Computed values

With MACE-MPA-0 (machine-learned potential), we obtain for rhombohedral Bi3Sn5 (space group R3m) a formation energy per atom of 0.05 eV per atom. With LDA, we obtain for rhombohedral Ag2BiCa4Pb (space group R-3m) (remark: doubtful: it includes the strain energy of another functional's geometry) a formation energy per atom of -0.57 eV per atom. In experiments on SnO2 (rutile, P42/mnm), the formation enthalpy is -138.8 kcal/mol. With revPBE, we obtain for SnO2 (space group I-42d) (remark: doubtful: it includes the strain energy of another functional's geometry) a formation energy per atom of -1.15 eV per atom. Calculations on TiSi2C2Sn (space group P3m1) with MACE-MPA-0 (machine-learned potential) yield a formation energy per atom of 0.37 eV per atom. Calculations on tetragonal HfO4V (space group I-4m2) (spins ferromagnetic) with PBEsol yield a formation energy per atom of -2.93 eV per atom. Calculations on MgCu6Zn (space group P4/mmm) with LDA (remark: doubtful: it includes the strain energy of another functional's geometry) yield a formation energy per atom of -0.05 eV per atom. With PW91, we obtain for Ba3SrSi8 (space group R32) (remark: doubtful: it includes the strain energy of another functional's geometry) a formation energy per atom of -0.35 eV per atom. Calculations on rhombohedral Hg4SeSnTe4 (space group R3m) with revTPSS (remark: doubtful: it includes the strain energy of another functional's geometry) yield a formation energy per atom of -0.10 eV per atom. Calculations on rhombohedral AlAsBSb (space group R3m) with r²SCAN+D3(BJ) (remark: doubtful: it includes the strain energy of another functional's geometry) yield a formation energy per atom of -0.05 eV per atom. Experimentally, MgO (Fm-3m) has a formation enthalpy of -602 kJ/mol (298 K). Calculations on wurtzite MgO (space group P63mc) with LDA yield a formation energy per atom of -2.92 eV per atom. With PBE+D3(BJ), we obtain for trigonal AlAsInP (space group P3m1) a formation energy per atom of -0.29 eV per atom. Calculations on cubic AsNa4P3Zn4 (space group P-43m) with PBE yield a formation energy per atom of -0.27 eV per atom. With PET-OMAD-S (machine-learned potential), we obtain for orthorhombic ordered Zr0.5Ti0.5Si2 (space group Amm2) a formation energy per atom of -0.71 eV per atom. Calculations on monoclinic PtS4Ti (space group P2/m) with PBE+D3(BJ) yield a formation energy per atom of -0.86 eV per atom. Calculations on SrHg2SnO5 (space group P3m1) with r²SCAN+D3(BJ) yield a formation energy per atom of -1.14 eV per atom. With r2SCAN, we obtain for tetragonal Co3Fe2Ni3 (space group P-4m2) (remark: doubtful: it includes the strain energy of another functional's geometry) a formation energy per atom of -0.08 eV per atom.